Computed values

1. SnGePb3Si3 (No. 8): PET-OMAD-S (machine-learned potential) (remark: doubtful: the cell and its end members may not have kept one structure) mixing energy relative to SnGeSi6 and SnGePb6 in the P-42m structure 160.2 meV/atom